Simulation summary

At the ωB97M-V//ωB97X-D3(BJ) level, the gas-phase dissociation SiF3(OMe) → SiF3 + OCH3 (remark: not checked against measurements) shows a bond dissociation energy (BDE) at 0 K of 5.39 eV.
At the r²SCAN-D4//ωB97X-D3(BJ) level, the gas-phase dissociation nBuNH2 → nPr + CH2NH2 (parent molecule: butylamine) (remark: not checked against measurements) shows a bond dissociation energy (BDE) at 0 K of 3.05 eV.
According to ωB97M-V//ωB97X-D3(BJ), the reaction BF(NH2)2(g) → BF(NH2)(g) + NH2(g) (remark: not checked against measurements) has a bond dissociation energy (BDE) at 0 K of 5.64 eV.
At the r²SCAN-D4//ωB97X-D3(BJ) level, the gas-phase dissociation P(iPr)Cl2 → P(iPr)Cl + Cl (remark: not checked against measurements) shows a bond dissociation energy (BDE) at 0 K of 3.43 eV.